First-principles data

NaLaTi2O6 (Fm-3m) by rSCAN -> electron band mass 0.61 m₀
Se7 Te1 W4 (P3m1, no. 156) by GFN1-xTB (tight binding) -> electron band mass 0.57 m₀
Cu1 Ga1 O4 Si1 (C2/m, no. 12) by LAK -> electron band mass 0.97 m₀
Ge1 N8 Si5 (Cc, no. 9), -2.4% uniaxial strain parallel to [100] by GFN1-xTB (tight binding) -> electron band mass 0.98 m₀
Hf3 Se8 Zr1 (P-1, no. 2) by r²SCAN+rVV10 -> electron band mass 0.49 m₀
Na2La2Si3O10 (I4/mmm), -0.8% biaxial strain in the (001) plane by PBEsol -> electron band mass 0.66 m₀
MgZn4O5 (C2/m), +0.75% uniaxial strain along [001] by r²SCAN+D4 -> electron band mass 0.25 m₀
Pt1 S4 Zr1 (P2/m, no. 10) by PBE+D3(BJ) -> electron band mass 0.42 m₀
2H-gallium arsenide by r2SCAN -> electron band mass 0.05 m₀; vs measured: GaAs (zinc blende, F-43m): electron mass 0.067 m_e (0 K)
BiSeBr (Pnma) by PBEsol+D3 -> electron band mass 0.30 m₀
Mo2 S1 Se3 (P-3m1, no. 164), biaxially strained by +1.5% in the (0001) plane by r²SCAN+D3(BJ) -> electron band mass 0.64 m₀
Hf2 O8 Si1 Sn1 (P2, no. 3) by LDA -> electron band mass 1.55 m₀
Bi1 K1 Te2 (R-3m, no. 166), biaxially strained by +1.6% in the (0001) plane by WC -> electron band mass 0.14 m₀
Ge2 O6 Sn1 Zr1 (Amm2, no. 38) by LAK -> electron band mass 0.43 m₀
Bi2 In1 Sb1 Te6, two-dimensional (2D) nanosheet by r2SCAN -> electron band mass 0.33 m₀
Bi1 Sb5 Se2 Te7, two-dimensional (2D) nanosheet by PBEsol -> electron band mass 0.11 m₀